With LDA on r²SCAN+rVV10 geometries, we obtain for a shorted capacitor of polar (Pca21) ZrO2 (111) between Ag(111) electrodes (6 cation planes thick, fcc Ag strained to fit the film, abrupt single-domain model, polarization counted from cubic fluorite) (remark: the same calculation in HSE06 missed its lab check; the electrode is strained by up to 6.2%) an electron barrier (interface that the polarization points away from) of 1.43 eV, an electron barrier (interface that the polarization points toward) of 0.95 eV, a hole barrier (interface that the polarization points away from) of 2.38 eV and a hole barrier (interface that the polarization points toward) of 2.85 eV.

With r²SCAN + transition-state theory, we obtain for interstitial H in non-crystalline In-Ge oxide of metal ratio In:Ge = 5:1 (mean over samples) (remark: a learned potential made the glass; the activation energy is too high, to judge by measurements on In-Ga-Zn oxides) an activation energy of the defect's diffusivity (charge +1, 100 to 400 °C) of 1.09 eV.

Calculations on an In atom (with a share of the trapped electrons; neighbours O at 2.10, 2.17, 2.21 and 2.33 Å; nearest metal In at 2.90 Å; 1.83 Å from the defect) at an O vacancy with one H 2.5 Å away (charge -1; as H on metal; the missing O was bonded to 3 In and 1 Zn; the metals nearest to the vacant site are In at 1.6 Å, In at 1.8 Å, Zn at 2.7 Å, In at 2.7 Å and In at 3.3 Å) in amorphous 5:1:3 indium-gallium-zinc oxide with r2SCAN meta-GGA (remark: such values missed their lab check, which had only other elements; a learned potential made the glass; metals trap two of the electrons, and in HSE06 such forms are almost never as stable as charge +1; the sign means little, as η is near 1) yield a quadrupole coupling C_Q of ¹¹⁵In of -153 MHz and a field-gradient asymmetry η of 0.95.

Calculations on Ca_Al-Cu_i in corundum (aluminum oxide) (charge +1, spin 1/2, about C1 symmetry, nucleus: O with 4 Al at 1.88 to 2.09 Å and 1 Cu at 2.02 Å, 2.02 Å from the atom with the most spin) with HSE06 hybrid DFT yield an isotropic ¹⁷O hyperfine coupling a of -12.5 MHz, an axial ¹⁷O hyperfine coupling b (A∥ = a + 2b) of -6.60 MHz, a quadrupole coupling eQVzz/h of ¹⁷O of 1.79 MHz, a field-gradient asymmetry η of 0.21, a net spin on the atom (in its Voronoi cell) of 0.029 electrons and a net s spin on the atom (in its PAW sphere) of 0.002 electrons.

With RPBE//rev-vdW-DF2, we obtain for N2H4* → NH2NH* + H* on Mo(321) already carrying 7.2 × 10¹⁴ Cl adatoms/cm² (1.11 nm² cell) (remark: not checked against measurements) a reaction energy (each species adsorbed separately) of -0.24 eV.

Calculations on the product complex for the gas-phase ligand-exchange reaction Zr(CH3)2F2 + Al(CH3)3 → Zr(CH3)3F + Al(CH3)2F (singlet) with PBE0-D3(BJ)//ωB97X-D3(BJ) (remark: not checked against measurements) yield an enthalpy at 298 K relative to the separated reactants of -97.9 kJ/mol.

With RPBE, we obtain for Co diffusion along the coincidence interface of Cu(111) with Ta-terminated trigonal Ta2N(0001) (matched at 13:9 surface cells, rotated by 13.9°, Ta2N strained by -1.2% and -1.2%) (remark: the same calculation in r2SCAN missed its lab check; an idealized interface) a migration barrier of the pair of substitutional Co and a vacancy on Cu sites (along [-101]) of 1.12 eV and a migration barrier of the pair of substitutional Co and a vacancy on Cu sites (along [1-21]) of 1.12 eV.

With r²SCAN+rVV10, we obtain for a free-standing (111) slab of polar orthorhombic (Pca21) HfO2 with 5 cation layers (polar axis c, with 1 × (O replaced by N on the positive face and O replaced by F on the negative face) per 45 Å² cell) (remark: not checked against measurements) an energy change from the bare film (per pair of charges put on the faces, taking up HF and NH3 and giving off H2O, negative if favorable) of -0.057 eV, a vacuum level at the polarization's positive face minus that at its negative face of -0.30 eV and a change in ionisation energy from the bare film (from the bulk band edge, mean of both faces) of -0.29 eV.

With HSE06 hybrid DFT, we obtain for Al_La-Ge_La in hexagonal lanthana (charge 0, spin 1/2, about C1 symmetry, nucleus: O with 1 Ge at 1.80 Å and 3 La at 2.55 to 2.71 Å, 1.8 Å from the atom with the most spin, mean of 2 alike) (remark: this charge is never the stable one) an isotropic ¹⁷O hyperfine coupling a of -41.7 MHz, an axial ¹⁷O hyperfine coupling b (A∥ = a + 2b) of -17.2 MHz, a quadrupole coupling eQVzz/h of ¹⁷O of -5.28 MHz, a field-gradient asymmetry η of 0.20, a net spin on the atom (in its Voronoi cell) of 0.101 electrons and a net s spin on the atom (in its PAW sphere) of 0.005 electrons.

Calculations on an H atom (neighbours Zn at 1.72 Å (which has 4 O), In at 1.96 Å (5 O); nearest O at 2.58 and 2.58 Å) at an O vacancy with one H 4.4 Å away (charge +1; as H on metal; the missing O was bonded to 2 Ga and 1 Zn; the metals nearest to the vacant site are Ga at 1.8 Å, Ga at 2.0 Å, Zn at 2.7 Å, Zn at 2.9 Å and Zn at 3.2 Å) in melt-quenched amorphous InGaZnO4 (quench rate 3 K/ps) with HSE06 on r²SCAN geometries (remark: such values missed their lab check, which had only other elements; a learned potential made the glass) yield a quadrupole coupling C_Q of ²H of 0.037 MHz and a field-gradient asymmetry η of 0.62.

Calculations on an O atom (bonded to 3 Ga; 3.02 Å from the defect) at an O vacancy (charge +2; the missing O was bonded to 2 In and 2 Ga; nearest metals Ga at 2.1 Å, In at 2.3 Å, Ga at 2.4 Å, In at 2.7 Å and Ga at 3.3 Å) in amorphous 2:3:1 indium-gallium-zinc oxide with r2SCAN meta-GGA (remark: not checked against measurements; a learned potential made the glass; without the cell's charged background, about 0.2 eV higher per unit of positive charge; with the core hole its sign may differ) yield an initial-state O 1s binding-energy shift (relative to its element's mean in the defect-free film) of 0.94 eV and an initial-state O 1s binding-energy shift (relative to the same atom without the defect) of 0.27 eV.

With binary-encounter-Bethe (BEB) theory on G0W0 levels//ωB97X-D3(BJ), we obtain for gaseous iPrNH2 (name: isopropylamine) (remark: this method missed its lab check) a peak total electron-impact ionization cross section of 11.7 Å².

Calculations on C_N-C_N in sinoite (disilicon dinitride oxide) (charge -1, spin 1/2, about C1 symmetry) with r²SCAN on HSE06 geometries yield a net spin on all the C atoms of 0.84 electrons, a net spin on all the N atoms of 0.06 electrons, a net spin on all the O atoms of 0.05 electrons and a net spin on all the Si atoms of 0.05 electrons.

With RPBE//rev-vdW-DF2, we obtain for CH3C(CH)O adsorbed on Ir(100) (remark: the same calculation in rev-vdW-DF2 missed its lab check) a formation energy (against CH4(g), H2O(g) and H2(g)) of 3.28 eV.

With HSE06 at r²SCAN's lattice, we obtain for As_Ga-B_Ga in zinc blende gallium arsenide (charge 0, Cs symmetry) a mean distance from B to 4 As neighbours (for the defect's B, 64-site cell, one k-point) of 2.137 Å.

With HSE06 hybrid DFT, we obtain for Si_Ge-V_Ge in rutile germania (space group P42/mnm) (charge -3, spin 1/2, about C1 symmetry, nucleus: Ge with 6 O at 1.74 to 1.95 Å, 1.93 Å from the atom with the most spin) (remark: the isotropic part lacks core polarization) an isotropic ⁷³Ge hyperfine coupling a of 9.23 MHz and an axial ⁷³Ge hyperfine coupling b (A∥ = a + 2b) of 0.27 MHz.

Calculations on the reaction O-Pd(acac)* + HCOOH → O-Pd(O2CH)* + Hacac (co-reactant's ligand exchange; following O-H* + Pd(acac)2 → O-Pd(acac)* + Hacac; the grafted Pd is bonded to one O and one OH of the surface) on (101)-oriented alpha-cristobalite SiO2 with a silanol number of 4.9 OH/nm2 (all single silanols) (1.63 nm² cell) with transition-state theory on rev-vdW-DF2//r²SCAN+rVV10 (remark: r2SCAN+rVV10 missed its lab check on barriers; the products lie above the transition state) yield a log10 of the rate constant of crossing the barrier in s⁻¹ (from the adsorbed state, 300 °C) of 2.4 and a log10 of the rate constant of crossing the barrier in s⁻¹ (from the adsorbed state, 400 °C) of 3.9.

Calculations on the recoil ejection of CuN from the surface of initially bare Cu(111), then modified (added N: 6.1 per nm²) (kick along the outward normal to the group CuN as a whole with ligands that it shared with its neighbours, which has 5 Cu-Cu, 1 Cu-N and 3 N-Cu bonds to the surface and whose Cu is outermost, 0.66 nm² cell at 0 K) with r²SCAN molecular dynamics (remark: not checked against measurements) yield an outward kinetic energy left to the Cu once it has escaped (estimated after a recoil of 8.445 eV) of 0.27 eV, an outward kinetic energy left to the Cu once it has escaped (estimated after a recoil of 9.214 eV) of 0.83 eV and an outward kinetic energy left to the Cu once it has escaped (estimated after a recoil of 10.59 eV) of 2.00 eV.

With HSE06 hybrid DFT, we obtain for oxygen vacancy near the a-La2O3/a-HfO2 interface (3.5 Å into the amorphous La2O3 from interface 1, at a site bonded to 4 La) (remark: one site in one model; a metastable level; the glass itself may hold the carrier; includes a wider rearrangement of the stack; not converged with the cell's size; this method missed its lab check) a transition level above valence band of amorphous La2O3 (+1/0) of 3.95 eV, a transition level below conduction band of amorphous La2O3 (+1/0) of 0.77 eV, a transition level above valence band of amorphous HfO2 (+1/0) of 4.65 eV, a transition level below conduction band of amorphous HfO2 (+1/0) of 0.90 eV, a transition level above valence band of amorphous La2O3 (0/-1) of 4.59 eV and a transition level below conduction band of amorphous La2O3 (0/-1) of 0.14 eV.

With r²SCAN+rVV10, we obtain for aniline adsorbed on graphite(0001) (coverage 0.77 per nm², intact) a net Bader charge on the adsorbate of 0.02 e and a work function change on adsorption of 0.25 eV.

With HSE06 ΔSCF on r²SCAN geometries, we obtain for Sr_Hf-W_Hf in ordered Hf0.5Zr0.5O2 (space group Pc) (polar orthorhombic phase, Hf and Zr in alternate (001) planes, charge 0, atom: O with 1 W at 1.79 Å, 1 Zr at 2.32 Å and 1 Sr at 2.48 Å, 1.8 Å from the defect) (remark: such values missed their lab check) a core-level O 1s binding-energy shift (relative to the same site in the perfect crystal) of 1.10 eV and a core-level O 1s binding-energy shift (relative to the mean over O's sites in the perfect crystal) of 0.86 eV.

With r2SCAN meta-GGA, we obtain for an O atom (bonded to 3 In and 1 Zn; 3.06 Å from the defect) at an O vacancy holding one H (charge -1; as H on metal; the missing O was bonded to 2 In and 2 Zn; nearest metals Zn at 1.8 Å, In at 1.9 Å, In at 1.9 Å, Zn at 2.5 Å and Zn at 3.1 Å) in amorphous In-Ga-Zn oxide (In:Ga:Zn = 5:1:6) (remark: not checked against measurements; a learned potential made the glass; the structure isn't a minimum in HSE06; metals trap two of the electrons, and in HSE06 such forms are almost never as stable as charge +1; without the cell's charged background, about 0.2 eV higher per unit of positive charge; with the core hole its sign may differ) an initial-state O 1s binding-energy shift (relative to its element's mean in the defect-free film) of 0.42 eV and an initial-state O 1s binding-energy shift (relative to the same atom without the defect) of 0.06 eV.

Calculations on the Co_Al defect in 2H-aluminum nitride (charge 0, spin 2, about Cs symmetry, nucleus: Al with 4 N at 1.89 to 1.90 Å, 3.11 Å from the atom with the most spin, mean of 2 alike) with r²SCAN on HSE06 geometries (remark: the isotropic part lacks core polarization) yield an isotropic ²⁷Al hyperfine coupling a of 4.00 MHz and an axial ²⁷Al hyperfine coupling b (A∥ = a + 2b) of 0.81 MHz.

Calculations on an F atom (in F5W; bonded to W; F-W 1.87 Å) of the adsorbed product of the step WF6 → WF5* + F* on Ru(0001) with one hcp-bound O atom per four top-layer Ru atoms (2×2 periodicity) (coverage 0.99 per nm²) with RPBE ΔSCF on r²SCAN+rVV10 geometries (remark: not checked against measurements; the product may have lower forms) yield a core-level F 1s binding-energy shift (relative to F bonded to W in gaseous WF6, after adding the adsorbate-free surface's work function) of -3.98 eV.